At the PBEsol level, Si: the Si(001) surface with 1 C, 1 Ge and 1 H added, structure 01dade shows an energy difference ΔE with respect to the starting configuration of -0.33 eV.